Relaxed structures from a DFT study of a Si vacancy near the interface of SiO2 on relaxed Si0.25Ge0.75(001)

They can include metastable forms and reference structures, such as a clean host or a free molecule. Learned potentials proposed many of the starting structures, and made any amorphous part.

A periodic cell (Ge70H4O72Si65, charge -4), relaxed in r2SCAN:
211
Lattice="11.2212 0 0 0 11.2212 0 0.0683 0.5976 30.4881" pbc="T T T"
O 10.56 5.55 0.07
O 11.132 0.34 0.313
O 5.357 9.299 0.435
O 3.557 11.136 0.411
Ge 6.659 1.188 0.512
Ge 1.665 7.432 0.505
Si 4.799 4.834 0.713
Si 6.669 6.392 0.711
Si 0.965 1.499 0.816
Si 10.081 10.4 0.829
Si 9.63 4.495 0.898
Si 5.895 8.377 1.701
Si 2.757 0.387 1.814
Ge 5.657 2.961 1.937
Ge 2.921 5.823 1.872
Ge 8.343 0.204 2.031
Ge 0.085 8.672 1.964
Ge 11.052 3.05 2.115
Ge 8.302 5.768 2.312
Ge 4.161 1.619 3.333
Ge 1.457 4.429 3.343
Ge 4.317 7.282 3.275
Ge 7.04 9.828 3.313
Ge 1.58 10.046 3.32
Ge 9.85 7.291 3.428
Ge 9.707 1.61 3.531
Ge 7.008 4.215 3.598
Ge 5.589 0.112 4.692
Si 2.92 8.642 4.745
Ge 0.033 0.155 4.763
Si 2.824 3.027 4.766
Ge 0.029 5.812 4.788
Ge 5.57 5.773 4.805
Si 8.469 8.636 4.827
Si 8.431 2.959 4.999
Ge 1.475 7.256 6.137
Ge 6.984 1.514 6.212
Ge 1.429 1.623 6.153
Si 4.171 4.39 6.186
Si 9.85 4.407 6.216
Ge 7.06 7.201 6.165
Si 4.225 10.004 6.165
Si 9.845 9.999 6.186
Ge 2.836 0.184 7.57
Ge 5.586 3.003 7.582
Ge 11.235 3.01 7.594
Ge 2.824 5.807 7.589
Ge 8.456 5.789 7.603
Ge 0.03 8.626 7.583
Ge 5.629 8.633 7.565
Ge 8.45 11.364 7.606
Ge 4.2 1.609 9.032
Ge 9.824 1.6 9.027
Ge 1.429 4.394 9.027
Ge 7.04 4.379 9.031
Ge 4.226 7.234 9.016
Ge 9.829 7.226 9.029
Ge 1.444 10.007 9.044
Ge 7.043 9.981 9.05
Si 2.833 3.03 10.422
Si 8.435 2.984 10.417
Ge 5.641 5.84 10.448
Ge 11.215 5.773 10.44
Si 2.879 8.642 10.437
Si 8.44 8.607 10.435
Ge 5.62 11.421 10.451
Ge 11.203 11.385 10.465
Ge 1.436 1.642 11.813
Si 4.207 4.419 11.78
Si 9.798 4.354 11.798
Ge 1.46 7.202 11.785
Si 4.29 9.96 11.843
Si 9.723 10.024 11.822
Ge 7.13 1.564 11.864
Ge 6.982 7.338 11.896
Ge 5.639 3.056 13.14
Ge 8.411 5.788 13.147
Ge 11.147 8.573 13.094
Ge 2.897 11.414 13.147
Ge 11.189 3.003 13.245
Ge 2.87 5.798 13.243
Ge 8.149 11.075 13.415
Ge 5.895 9.039 13.496
Ge 1.379 9.975 14.429
Ge 9.736 1.504 14.539
Ge 4.374 1.584 14.6
Ge 9.786 7.16 14.601
Ge 4.251 7.348 14.562
Ge 1.445 4.368 14.696
Ge 6.982 4.476 14.659
Ge 5.855 11.1 15.717
Ge 8.366 8.771 15.821
Si 8.397 2.978 15.928
Si 2.688 8.607 15.91
Si 2.868 2.881 16.014
Ge 11.252 11.354 15.955
Ge 11.242 5.842 16.105
Ge 5.57 5.975 16.115
Ge 3.793 10.432 16.972
Si 2.011 0.864 17.084
Si 10.288 9.462 17.096
Si 7.168 1.432 17.198
Si 0.859 7.849 17.226
Si 4.285 4.295 17.312
Ge 9.862 4.213 17.411
Si 7.136 7.412 17.393
H 10.871 3.191 17.965
O 8.382 0.872 18.245
Si 5.573 2.633 18.422
O 3.356 5.018 18.536
O 7.681 6.299 18.483
O 6.488 8.55 18.462
H 3.933 10.062 18.459
O 9.928 9.935 18.67
O 1.85 0.831 18.773
O 1.056 7.689 18.9
O 4.38 1.64 18.993
Si 8.878 5.491 19.188
Si 9.005 11.078 19.321
Si 2.939 1.581 19.692
O 0.915 5.192 19.659
O 6.273 3.174 19.813
Si 2.405 4.595 19.761
O 9.958 6.58 19.778
Si 0.338 6.682 19.924
Si 6.669 9.168 19.925
O 2.283 3.022 19.956
O 7.73 10.377 20.062
O 9.95 0.629 20.447
O 8.194 4.809 20.531
O 5.237 9.711 20.521
Si 6.732 4.234 20.904
O 5.6 5.393 21.029
O 7.153 8.019 21.003
O 3.204 0.94 21.156
O 2.983 5.132 21.178
O 4.007 7.503 21.264
O 0.677 7.135 21.455
Si 4.248 5.961 21.676
Si 4.441 8.987 21.727
Si 10.557 11.46 21.892
O 10.044 9.949 22.149
O 3.134 9.795 22.223
O 0.946 11.423 22.166
O 6.823 3.454 22.326
Si 2.558 11.315 22.34
Si 6.941 7.991 22.596
O 5.542 8.771 22.938
O 9.934 1.232 23.015
Si 0.506 6.881 23.022
O 6.909 6.47 23.141
O 4.25 5.829 23.302
O 11.012 5.469 23.366
O 8.149 8.665 23.396
Si 9.672 9.131 23.471
O 10.758 7.979 23.694
O 3.079 0.634 23.791
Si 6.563 3.032 23.845
O 1.923 6.962 23.79
O 5.186 2.214 24.037
Si 9.325 1.943 24.321
O 7.714 1.99 24.3
O 9.847 3.449 24.371
Si 3.216 6.282 24.457
Si 10.134 4.993 24.634
Si 7.167 5.906 24.632
O 6.573 4.396 24.749
Si 4.076 1.359 24.84
O 8.767 5.832 24.839
O 9.701 10.053 24.766
O 2.816 4.979 25.315
O 3.911 7.369 25.433
O 9.781 1.208 25.696
O 3.197 2.412 25.692
O 6.507 6.958 25.692
O 4.765 11.557 25.914
O 10.982 5.157 25.994
Si 10.227 10.905 25.987
O 0.622 10.809 26.101
Si 3.234 3.859 26.39
Si 5.175 7.571 26.424
O 5.212 9.141 26.848
O 4.672 4.176 27.049
Si 4.512 10.577 27.2
O 9.589 10.292 27.341
O 2.902 10.435 27.344
Si 1.427 11.043 27.494
O 2.2 3.85 27.606
Si 10.738 5.096 27.586
O 1.342 1.395 27.807
O 4.991 6.695 27.771
O 9.228 5.585 27.925
O 10.955 3.57 28.133
Si 5.242 5.147 28.212
O 6.81 4.764 28.305
O 0.587 6.115 28.258
Si 1.189 2.884 28.395
O 5.037 11.166 28.628
Si 10.302 9.759 28.699
O 0.641 10.239 28.654
O 10.346 8.161 28.854
Si 8.075 5.437 29.055
Si 0.19 7.092 29.509
O 4.52 4.94 29.636
H 7.39 2.315 29.728
O 7.538 6.839 29.703
O 1.569 2.863 29.949
O 9.495 10.411 29.922
O 8.67 4.476 30.23
Si 5.093 11.35 30.284
H 2.72 9.04 30.404

A periodic cell (Ge70H4O72Si65, charge -4), relaxed in r2SCAN:
211
Lattice="11.2212 0 0 0 11.2212 0 0.0683 0.5976 30.4881" pbc="T T T"
O 10.582 5.523 0.051
O 11.149 0.318 0.313
O 5.382 9.282 0.434
O 3.581 11.121 0.409
Ge 6.688 1.167 0.506
Ge 1.688 7.408 0.496
Si 4.818 4.812 0.709
Si 6.694 6.377 0.71
Si 0.984 1.477 0.815
Si 10.103 10.374 0.828
Si 9.647 4.475 0.886
Si 5.899 8.362 1.711
Si 2.776 0.365 1.813
Ge 5.678 2.934 1.933
Ge 2.933 5.797 1.877
Ge 8.362 0.178 2.038
Ge 0.111 8.643 1.963
Ge 11.066 3.028 2.109
Ge 8.325 5.747 2.301
Ge 4.179 1.595 3.33
Ge 1.47 4.401 3.347
Ge 4.325 7.261 3.286
Ge 7.052 9.81 3.323
Ge 1.603 10.023 3.318
Ge 9.871 7.261 3.425
Ge 9.727 1.589 3.533
Ge 7.032 4.194 3.587
Ge 5.605 0.091 4.703
Ge 0.055 0.129 4.766
Si 2.846 3.002 4.771
Ge 5.593 5.746 4.805
Ge 0.046 5.785 4.793
Si 2.927 8.616 4.755
Si 8.487 8.605 4.827
Si 8.451 2.941 4.999
Ge 1.488 7.221 6.147
Ge 7.013 1.493 6.214
Ge 1.451 1.598 6.157
Si 4.195 4.364 6.192
Si 9.875 4.38 6.225
Ge 7.081 7.171 6.171
Si 4.244 9.971 6.167
Si 9.863 9.966 6.181
Ge 2.861 0.154 7.57
Ge 0.043 2.983 7.606
Ge 5.623 2.982 7.591
Ge 2.848 5.775 7.593
Ge 8.478 5.764 7.614
Ge 0.021 8.578 7.588
Ge 5.641 8.602 7.571
Ge 8.482 11.344 7.601
Ge 4.227 1.585 9.031
Ge 9.837 1.589 9.035
Ge 1.449 4.377 9.04
Ge 4.26 7.185 9.024
Ge 7.078 9.946 9.031
Ge 1.452 9.967 9.016
Ge 7.079 4.351 9.056
Ge 9.834 7.191 9.071
Si 2.872 3.006 10.424
Si 2.853 8.578 10.406
Ge 0.025 11.367 10.44
Ge 5.664 11.391 10.431
Si 8.561 3.049 10.46
Ge 11.178 5.682 10.476
Ge 5.716 5.84 10.477
Si 8.382 8.541 10.459
Si 9.814 9.916 11.746
Ge 1.482 1.605 11.806
Ge 7.113 1.652 11.795
Si 4.269 4.386 11.771
Ge 1.414 7.166 11.773
Si 4.231 9.969 11.761
Si 9.685 4.502 11.991
Ge 7.281 7.012 12.051
Ge 5.612 8.533 13.11
Ge 11.217 3.03 13.153
Ge 5.785 3.182 13.209
Ge 2.829 5.715 13.188
Ge 11.034 8.4 13.166
Ge 2.913 11.387 13.175
Ge 8.484 11.356 13.165
Ge 9.393 6.625 14.169
Ge 1.335 9.899 14.336
Ge 4.399 1.68 14.535
Ge 7.287 4.743 14.52
Ge 7.045 9.914 14.539
Ge 9.845 1.608 14.607
Ge 4.155 7.195 14.61
Ge 1.424 4.33 14.7
Ge 8.489 8.394 15.81
Si 8.396 3.044 15.917
Si 2.622 8.567 15.861
Ge 0.065 11.308 15.897
Si 2.885 2.877 16.006
Ge 11.105 5.82 15.961
Ge 5.749 11.385 15.958
Ge 5.586 5.884 16.092
Si 10.288 9.449 17.022
Ge 3.744 10.355 16.961
Si 2.023 0.848 17.056
Si 0.784 7.762 17.163
Si 7.229 1.561 17.283
Si 4.256 4.312 17.341
Ge 9.907 4.186 17.42
Si 7.005 7.376 17.397
H 10.887 3.166 18.032
O 8.394 0.907 18.306
O 7.702 6.308 18.43
H 3.932 10.017 18.446
Si 5.546 2.674 18.461
O 3.297 5.034 18.544
O 6.451 8.543 18.474
O 9.878 9.904 18.59
O 1.848 0.814 18.744
O 1.004 7.634 18.848
O 4.373 1.602 18.938
Si 8.873 5.476 19.156
Si 9.015 11.05 19.316
Si 2.941 1.557 19.665
O 0.885 5.162 19.721
Si 2.382 4.58 19.782
O 9.93 6.562 19.794
O 2.296 3 19.949
O 6.166 3.152 19.909
Si 0.311 6.663 19.923
Si 6.664 9.155 19.937
O 7.742 10.349 20.062
O 9.993 0.566 20.432
O 8.159 4.786 20.479
O 5.239 9.706 20.54
Si 6.712 4.243 20.928
O 5.604 5.424 21.043
O 7.147 7.997 21.004
O 3.215 0.906 21.124
O 2.985 5.105 21.195
O 3.98 7.5 21.266
O 0.662 7.153 21.446
Si 4.236 5.96 21.683
Si 4.438 8.973 21.739
Si 10.577 11.432 21.893
O 3.14 9.788 22.243
O 10.08 9.919 22.159
O 0.963 11.427 22.177
Si 2.575 11.313 22.335
O 6.856 3.495 22.36
Si 6.945 7.971 22.599
O 5.54 8.738 22.945
O 9.924 1.208 22.997
Si 0.512 6.878 23.014
O 6.934 6.454 23.15
O 4.255 5.83 23.309
O 11.036 5.455 23.357
O 8.149 8.668 23.385
Si 9.678 9.112 23.478
O 10.751 7.951 23.711
O 3.104 0.649 23.776
O 1.933 6.969 23.777
Si 6.584 3.041 23.866
O 5.203 2.225 24.041
Si 9.339 1.929 24.309
O 7.728 1.985 24.309
O 9.865 3.434 24.342
Si 3.219 6.289 24.459
Si 10.156 4.976 24.623
Si 7.191 5.9 24.646
Si 4.091 1.369 24.837
O 6.594 4.394 24.785
O 8.793 5.82 24.841
O 9.701 10.039 24.769
O 2.809 4.991 25.323
O 3.923 7.371 25.433
O 9.807 1.198 25.682
O 3.204 2.421 25.68
O 6.527 6.965 25.692
O 4.776 11.567 25.914
O 11.001 5.123 25.986
Si 10.243 10.893 25.982
O 0.637 10.787 26.094
Si 3.237 3.864 26.387
Si 5.191 7.575 26.419
O 5.23 9.146 26.837
O 4.678 4.184 27.04
Si 4.529 10.578 27.196
O 9.606 10.286 27.341
O 2.919 10.432 27.338
Si 1.441 11.032 27.487
O 2.211 3.84 27.609
Si 10.753 5.082 27.578
O 1.346 1.385 27.791
O 5.008 6.7 27.767
O 9.244 5.577 27.913
O 10.967 3.56 28.139
Si 5.256 5.15 28.202
O 0.603 6.107 28.238
O 6.824 4.76 28.291
Si 1.2 2.87 28.393
O 0.659 10.228 28.649
O 5.056 11.156 28.627
Si 10.32 9.747 28.695
O 10.367 8.149 28.85
Si 8.089 5.429 29.044
Si 0.21 7.075 29.497
O 4.538 4.941 29.627
H 7.422 2.291 29.722
O 7.549 6.829 29.694
O 1.587 2.836 29.944
O 9.512 10.393 29.92
O 8.683 4.464 30.216
Si 5.116 11.334 30.284
H 2.746 9.013 30.394

A periodic cell (Ge70H4O72Si65, charge -3, net moment 1 μB), relaxed in r2SCAN:
211
Lattice="11.2212 0 0 0 11.2212 0 0.0683 0.5976 30.4881" pbc="T T T"
H 2.676 8.439 0.03
O 10.561 5.585 0.16
O 11.136 0.294 0.341
O 3.56 11.079 0.444
Ge 6.663 1.123 0.542
O 5.364 9.257 0.476
Ge 1.693 7.416 0.606
Si 4.855 4.848 0.742
Si 6.71 6.38 0.732
Si 0.974 1.463 0.79
Si 9.646 4.474 0.929
Si 10.097 10.349 0.868
Si 5.878 8.322 1.744
Si 2.746 0.341 1.825
Ge 5.643 2.913 1.914
Ge 2.935 5.749 1.896
Ge 0.072 8.624 2.017
Ge 8.338 0.129 2.055
Ge 11.06 2.995 2.119
Ge 8.29 5.701 2.356
Ge 4.158 1.566 3.338
Ge 4.294 7.211 3.318
Ge 1.455 4.361 3.368
Ge 7.029 9.768 3.357
Ge 1.558 10.003 3.36
Ge 9.702 1.554 3.539
Ge 9.84 7.22 3.466
Ge 6.976 4.139 3.605
Ge 5.556 11.255 4.72
Si 2.799 2.937 4.795
Ge 0.01 5.722 4.821
Ge 5.535 5.679 4.812
Si 2.874 8.57 4.767
Ge 11.216 11.301 4.782
Si 8.441 8.539 4.876
Si 8.407 2.881 5.002
Ge 6.976 1.423 6.227
Ge 1.404 1.517 6.182
Si 4.148 4.292 6.213
Si 9.827 4.303 6.241
Ge 7.027 7.072 6.195
Ge 1.445 7.167 6.17
Si 4.192 9.9 6.191
Si 9.823 9.908 6.219
Ge 5.551 2.874 7.606
Ge 11.198 2.893 7.616
Ge 2.782 5.692 7.611
Ge 8.414 5.654 7.639
Ge 5.586 8.501 7.575
Ge 11.202 8.505 7.622
Ge 2.8 11.277 7.6
Ge 8.418 11.261 7.637
Ge 1.384 4.273 9.045
Ge 4.188 7.103 9.039
Ge 7.001 9.845 9.047
Ge 4.167 1.471 9.063
Ge 9.793 1.483 9.066
Ge 7.009 4.212 9.075
Ge 9.771 7.098 9.067
Ge 1.408 9.872 9.081
Si 2.788 2.89 10.429
Si 8.406 2.821 10.505
Ge 11.149 5.627 10.46
Ge 5.573 5.656 10.455
Si 2.812 8.469 10.475
Si 8.363 8.477 10.463
Ge 5.581 11.244 10.471
Ge 11.17 11.26 10.499
Ge 1.414 1.504 11.844
Si 4.164 4.234 11.804
Ge 1.385 7.034 11.818
Si 9.737 9.819 11.839
Ge 7.033 1.375 11.926
Si 9.741 4.238 11.863
Ge 6.991 7.067 11.882
Si 4.205 9.833 11.865
Ge 5.607 2.912 13.194
Ge 2.767 5.579 13.231
Ge 11.073 8.362 13.169
Ge 2.841 11.274 13.219
Ge 11.162 2.876 13.256
Ge 8.423 5.671 13.293
Ge 5.52 8.413 13.343
Ge 8.376 11.066 13.416
Ge 1.293 9.836 14.441
Ge 4.269 1.503 14.643
Ge 9.762 1.454 14.68
Ge 1.372 4.218 14.745
Ge 6.866 4.37 14.702
Ge 4.075 6.966 14.729
Ge 9.599 7.222 14.804
Ge 6.985 9.559 14.998
Si 8.347 2.937 15.948
Si 2.598 8.48 15.915
Ge 11.175 11.169 16.014
Si 2.758 2.731 16.09
Ge 11.181 5.783 16.051
Ge 5.676 11.281 16.115
Ge 5.635 5.884 16.277
Si 8.025 8.447 17.096
Ge 3.659 10.257 17.08
Si 1.916 0.725 17.19
Si 4.18 4.247 17.259
Si 0.778 7.752 17.27
Si 10.193 9.411 17.33
Si 7.21 1.515 17.401
Ge 9.774 4.259 17.369
O 8.136 6.954 17.858
H 10.657 3.256 18.13
O 7.032 9.164 18.299
O 8.435 0.937 18.398
O 3.245 5.038 18.445
Si 5.475 2.668 18.456
H 3.801 9.853 18.548
Si 8.787 5.834 18.843
O 1.817 0.767 18.877
O 4.332 1.549 18.875
O 1.08 7.618 18.916
O 10.065 10.081 18.874
Si 9.13 11.229 19.527
Si 2.948 1.59 19.695
Si 2.348 4.62 19.714
O 0.825 5.146 19.663
O 9.921 6.636 19.724
O 2.3 3.041 19.882
O 5.979 3.257 19.902
Si 0.293 6.651 19.94
Si 6.874 9.387 19.88
O 7.839 5.144 20
O 5.342 9.763 20.347
O 7.886 10.568 20.36
O 10.09 0.84 20.574
Si 6.611 4.439 20.769
O 7.237 8.068 20.8
O 5.509 5.589 20.997
O 2.922 5.21 21.111
O 3.897 7.634 21.114
O 3.35 1.099 21.179
O 0.623 7.115 21.459
Si 4.135 6.116 21.611
Si 4.501 9.065 21.555
Si 10.73 11.623 21.999
O 3.259 9.925 22.114
O 6.962 3.711 22.191
O 10.253 10.101 22.224
O 1.117 11.593 22.192
Si 2.719 11.435 22.349
Si 7.024 8.038 22.408
O 5.599 8.764 22.736
O 7.063 6.547 23.021
Si 0.471 6.91 23.038
O 10.149 1.367 23.157
O 4.192 6.014 23.233
O 8.18 8.833 23.158
O 11.022 5.48 23.399
Si 9.696 9.223 23.437
Si 6.651 3.187 23.69
O 10.689 7.994 23.668
O 3.254 0.674 23.808
O 1.879 7.061 23.809
O 5.316 2.293 23.908
O 7.83 2.18 24.137
Si 9.406 2.038 24.414
Si 7.212 6.01 24.544
Si 3.199 6.402 24.45
O 6.567 4.52 24.632
O 9.993 3.499 24.66
Si 10.19 5.079 24.726
Si 4.243 1.474 24.81
O 9.609 10.042 24.797
O 8.79 5.876 24.854
O 2.845 5.084 25.306
O 3.915 7.471 25.427
O 3.347 2.547 25.608
O 6.518 7.079 25.557
O 9.652 1.186 25.771
O 4.903 11.71 25.941
O 11.06 5.401 26.042
O 0.57 10.831 26.048
Si 10.166 10.895 26.008
Si 3.306 3.961 26.367
Si 5.221 7.67 26.365
O 5.268 9.243 26.768
O 4.727 4.316 27.034
O 2.934 10.515 27.188
Si 4.554 10.66 27.155
O 9.599 10.248 27.374
Si 1.443 11.071 27.401
O 2.279 3.858 27.588
Si 10.814 5.16 27.618
O 1.374 1.425 27.703
O 5.11 6.811 27.732
O 11.01 3.594 28.042
O 9.303 5.63 27.965
Si 5.309 5.264 28.207
Si 1.232 2.895 28.334
O 6.866 4.832 28.308
O 0.682 6.075 28.394
O 0.699 10.272 28.598
O 5.008 11.145 28.648
Si 10.375 9.745 28.707
O 10.456 8.15 28.866
Si 8.137 5.468 29.076
O 4.574 5.067 29.629
Si 0.246 7.087 29.598
O 7.627 6.868 29.748
H 7.424 2.267 29.782
O 1.552 2.812 29.906
O 9.559 10.357 29.947
O 8.715 4.469 30.234
Si 5.093 11.3 30.303

A periodic cell (Ge70H4O72Si65, charge -3, net moment 1 μB), relaxed in r2SCAN:
211
Lattice="11.2212 0 0 0 11.2212 0 0.0683 0.5976 30.4881" pbc="T T T"
O 10.589 5.537 0.066
O 11.156 0.328 0.324
O 5.388 9.294 0.44
O 3.588 11.129 0.415
Ge 6.693 1.175 0.503
Ge 1.691 7.417 0.486
Si 4.816 4.814 0.711
Si 6.696 6.381 0.717
Si 0.991 1.488 0.817
Si 10.107 10.383 0.825
Si 9.651 4.485 0.888
Si 5.903 8.372 1.712
Si 2.783 0.373 1.814
Ge 5.687 2.937 1.936
Ge 2.931 5.809 1.875
Ge 8.366 0.188 2.037
Ge 0.117 8.65 1.956
Ge 11.07 3.037 2.111
Ge 8.331 5.755 2.309
Ge 4.189 1.599 3.331
Ge 1.475 4.408 3.343
Ge 4.327 7.266 3.284
Ge 7.062 9.818 3.322
Ge 1.606 10.028 3.313
Ge 9.882 7.272 3.423
Ge 9.733 1.597 3.529
Ge 7.039 4.197 3.59
Ge 5.611 0.091 4.7
Si 2.935 8.623 4.748
Ge 0.063 0.135 4.758
Si 2.85 3.006 4.765
Ge 0.053 5.792 4.789
Ge 5.598 5.75 4.801
Si 8.497 8.614 4.827
Si 8.46 2.947 4.998
Ge 1.457 1.6 6.149
Ge 1.498 7.228 6.14
Ge 7.02 1.496 6.206
Si 4.199 4.368 6.184
Si 9.883 4.388 6.218
Ge 7.089 7.174 6.161
Si 4.249 9.974 6.162
Si 9.874 9.98 6.18
Ge 2.865 0.156 7.562
Ge 0.049 2.988 7.592
Ge 5.616 2.974 7.575
Ge 2.856 5.779 7.586
Ge 8.486 5.772 7.603
Ge 0.041 8.594 7.576
Ge 5.649 8.601 7.559
Ge 8.491 11.359 7.6
Ge 4.228 1.582 9.026
Ge 9.859 1.593 9.033
Ge 7.076 4.344 9.02
Ge 1.463 4.37 9.024
Ge 4.257 7.2 9.016
Ge 9.854 7.201 9.045
Ge 1.465 9.975 9.018
Ge 7.075 9.96 9.013
Si 2.871 2.999 10.419
Si 8.52 3.02 10.434
Ge 0.024 5.732 10.441
Ge 5.678 5.789 10.434
Si 2.855 8.578 10.413
Si 8.44 8.602 10.421
Ge 0.03 11.363 10.443
Ge 5.663 11.388 10.427
Ge 1.486 1.6 11.807
Ge 7.113 1.622 11.806
Si 4.249 4.377 11.779
Ge 1.407 7.214 11.812
Si 9.865 9.907 11.781
Si 4.239 9.969 11.76
Si 9.787 4.437 11.872
Ge 7.163 7.135 11.876
Ge 11.239 3.02 13.183
Ge 5.742 3.127 13.194
Ge 2.817 5.723 13.186
Ge 5.609 8.559 13.152
Ge 8.505 11.339 13.172
Ge 2.893 11.356 13.185
Ge 10.91 8.277 13.257
Ge 8.887 6.169 13.479
Ge 1.296 9.851 14.3
Ge 4.376 1.639 14.541
Ge 9.853 1.598 14.619
Ge 7.163 4.61 14.605
Ge 4.153 7.181 14.618
Ge 7.119 9.862 14.567
Ge 1.395 4.378 14.716
Ge 8.594 8.287 15.803
Si 2.62 8.571 15.856
Ge 0.083 11.289 15.891
Si 2.871 2.872 16.008
Si 8.43 3.036 15.956
Ge 11.037 5.892 15.977
Ge 5.767 11.346 15.962
Ge 5.592 5.902 16.117
Ge 3.749 10.342 16.966
Si 2.029 0.836 17.063
Si 10.309 9.453 17.052
Si 0.806 7.78 17.204
Si 7.225 1.546 17.29
Si 4.257 4.295 17.34
Si 7.058 7.382 17.421
Ge 9.926 4.204 17.458
H 10.891 3.151 18.035
O 8.406 0.912 18.295
H 3.943 9.996 18.447
Si 5.548 2.663 18.478
O 3.316 5.045 18.528
O 7.701 6.286 18.457
O 6.465 8.537 18.482
O 9.892 9.92 18.609
O 1.858 0.804 18.745
O 1.03 7.664 18.883
O 4.382 1.594 18.961
Si 8.883 5.477 19.194
Si 9.017 11.062 19.327
Si 2.939 1.56 19.673
O 0.901 5.18 19.705
Si 2.394 4.592 19.768
O 9.944 6.575 19.8
O 2.298 3.011 19.909
O 6.198 3.17 19.894
Si 0.327 6.677 19.94
Si 6.667 9.159 19.947
O 7.734 10.364 20.052
O 9.987 0.584 20.44
O 8.176 4.794 20.519
O 5.237 9.704 20.536
Si 6.72 4.249 20.944
O 5.61 5.428 21.044
O 7.16 8.011 21.016
O 3.194 0.929 21.139
O 2.999 5.103 21.181
O 3.982 7.502 21.271
O 0.675 7.152 21.462
Si 4.242 5.963 21.687
Si 4.437 8.978 21.742
Si 10.566 11.438 21.904
O 3.139 9.797 22.236
O 10.056 9.927 22.157
O 0.952 11.42 22.186
Si 2.565 11.317 22.346
O 6.842 3.486 22.366
Si 6.946 7.979 22.612
O 5.54 8.75 22.946
O 9.918 1.216 23.005
Si 0.515 6.886 23.031
O 6.924 6.46 23.157
O 4.251 5.828 23.31
O 11.035 5.466 23.369
O 8.149 8.665 23.408
Si 9.676 9.121 23.485
O 10.758 7.968 23.715
O 3.097 0.649 23.785
O 1.935 6.975 23.793
Si 6.577 3.042 23.879
O 5.194 2.231 24.054
Si 9.333 1.937 24.318
O 7.721 1.986 24.321
O 9.852 3.444 24.34
Si 3.222 6.29 24.467
Si 10.151 4.982 24.629
Si 7.19 5.906 24.653
Si 4.084 1.37 24.847
O 6.593 4.399 24.79
O 8.791 5.831 24.847
O 9.708 10.056 24.771
O 2.814 4.99 25.327
O 3.929 7.371 25.439
O 9.81 1.212 25.691
O 3.197 2.417 25.695
O 6.53 6.967 25.704
O 4.772 11.565 25.92
O 10.996 5.12 25.994
Si 10.246 10.907 25.987
O 0.64 10.799 26.105
Si 3.236 3.864 26.393
Si 5.193 7.577 26.428
O 5.229 9.147 26.852
O 4.677 4.18 27.05
Si 4.529 10.58 27.202
O 9.606 10.295 27.343
O 2.92 10.437 27.36
Si 1.442 11.038 27.498
O 2.208 3.849 27.615
Si 10.751 5.085 27.584
O 1.347 1.389 27.812
O 5.008 6.701 27.778
O 9.244 5.585 27.924
O 10.966 3.568 28.157
Si 5.255 5.151 28.205
O 0.6 6.114 28.244
O 6.822 4.762 28.305
Si 1.202 2.878 28.401
O 5.063 11.165 28.632
Si 10.317 9.755 28.695
O 0.657 10.231 28.659
O 10.358 8.157 28.862
Si 8.088 5.435 29.049
Si 0.205 7.083 29.497
O 4.539 4.943 29.635
H 7.433 2.308 29.729
O 7.548 6.835 29.707
O 9.51 10.405 29.923
O 1.595 2.851 29.954
O 8.683 4.474 30.227
Si 5.12 11.343 30.282
H 2.755 9.024 30.401
